r²SCAN run on Li5Fe4Co2As6 (P4mm) finished: formation energy = -0.4 eV atom⁻¹
PET-MAD, harmonic, on a structure that the potential relaxed and DFT didn't run on CuInO (P3) finished: frequency of the softest zone-centre optic mode with a machine-learning interatomic potential (negative when imaginary) = 19 cm⁻¹, highest zone-centre mode wavenumber from an ML force field neglecting LO/TO splitting = 642 cm⁻¹, phonon ω_min over cell-doubling q (ML potential, < 0 if imaginary) = 9 cm⁻¹, wavenumber of the largest imaginary mode from a machine-learned force field (written as negative, 0 if absent) = 0 cm⁻¹, highest phonon frequency from a machine-learned interatomic potential = 642 cm⁻¹, average phonon frequency from a machine-learning interatomic potential = 241 cm⁻¹
r2SCAN+U run on GaF3 (P6_322) finished: formation energy = -2.9 eV atom⁻¹ [experiment: GaF3 (R-3c): formation enthalpy -1174.9 kJ/mol (298 K)]
r2SCAN+rVV10 run on AgAu5Se3 (C2/c) finished: formation energy = 0.0 eV atom⁻¹
r2SCAN+rVV10 run on Hf2WO7 (P21) finished: formation energy = -3.1 eV atom⁻¹
r2SCAN+rVV10 run on B2O3 (Fdd2) finished: formation energy = -2.5 eV atom⁻¹ [experiment: B2O3 (hexagonal, P3121): formation enthalpy -1273.5 kJ/mol (298 K)]
r²SCAN run on KBa5Hf4RuTcO18 (P2/m) finished: bulk modulus = 172 GPa
r2SCAN+DMFT at 600 K with a fixed double counting, paramagnetic run on Mn11Pb2As6 (P-3m1), double counting: fixed, kelvin: 600 finished: DMFT spectral gap in the paramagnetic state = 0.0 eV, largest long-time local moment (z component, paramagnetic DMFT) = 3.98 μB, largest DMFT instantaneous local moment m_inst along the spin quantisation axis = 4.06 μB
r²SCAN run on CsCN (R3m) finished: formation energy = -0.4 eV atom⁻¹ [experiment: CsCN (Pm-3m): formation enthalpy -121 kJ/mol (298.15 K)]
r²SCAN run on W2Si (Fddd) finished: density = 15.21 g cm⁻³, atomisation energy per atom = 7.03 eV atom⁻¹, DOS at E_F = 0.392 per eV per atom
r2SCAN+U run on TiTcO4 (P21212) finished: atomic volume = 11 Å^3/atom
r2SCAN+rVV10 run on ordered Hg0.4Zn0.6O (P2_1) finished: atomic volume = 13 Å^3/atom
r2SCAN+rVV10 run on ScSbF6 (Pna2_1) finished: density = 3.88 g cm⁻³, decomposition energy ΔE_d (compound minus competing phases) = 14 meV atom⁻¹, atomisation energy per atom = 4.92 eV atom⁻¹
r2SCANh run on Li2GeO3 (Cmc2_1) finished: formation energy = -2.1 eV atom⁻¹
r2SCAN+rVV10 run on Au2IrWSe6 (P-1) finished: net magnetization = 0.0 μB/atom
HSE run on Ti3Pt4Sb4 (I-42m) finished: computed band gap = 1.4 eV
r2SCAN+rVV10 run on black As finished: rigidity modulus = 18 GPa, tensile modulus = 46 GPa [experiment: As (R-3m): Young's modulus 39 GPa]
r²SCAN run on Ru2Cu3 (Immm) (remark: the magnetic order is undecided) finished: net magnetization = 0.4 μB/atom
r2SCAN+rVV10 run on MgZn2Te3 (P31) finished: formation energy = -0.7 eV atom⁻¹
r2SCAN+rVV10 run on Au2O3Se3S (C2/m) finished: computed band gap = 1.0 eV
r²SCAN run on Cr6C (P4/mmm) finished: maximum on-site magnetic moment = 2.52 μB, magnetization = 0.23 T, absolute spin polarisation at the Fermi level = 49 %
GGA-PBEsol run on Ca4MgPdSi2 (I4/mcm) finished: atomic volume = 23 Å^3/atom
r²SCAN run on Hf2Sn4Ta2O13 (P1) finished: formation energy = -2.6 eV atom⁻¹
r²SCAN run on Zr2Mn3Ge (P6_3/mmc) finished: density = 6.92 g cm⁻³, decomposition energy ΔE_d (compound minus competing phases) = 63 meV atom⁻¹, atomisation energy per atom = 4.54 eV atom⁻¹, DOS at E_F = 0.55 per eV per atom
r2SCAN, at 300 K with vibrations run on Ir2OsO6 (P4_2/mnm) finished: mean atomic volume at T = 300 K (r²SCAN, lattice vibrations included) = 10.70 Å^3/atom
r²SCAN run on Sr3Zr2O7 (I4/mmm) finished: bulk modulus = 140 GPa
a fit to the RPA's screening (on r2SCAN's bands) run on α-Bi2O3 finished: screening wavenumber = 1.29 Å⁻¹
r2SCAN+rVV10 run on GaSiSbSe (R3m) finished: formation energy = -0.2 eV atom⁻¹
r2SCAN+U run on Cu2WO5 (C2/m) finished: rigidity modulus = 20 GPa, tensile modulus = 55 GPa
r2SCAN+U run on La2VO5 (P21/c) finished: atomic volume = 15 Å^3/atom
r²SCAN run on Mn4Zn5Ga (P4/m) finished: rigidity modulus = 53 GPa, tensile modulus = 133 GPa
r²SCAN run on CsCl-type ScPt finished: bulk modulus = 151 GPa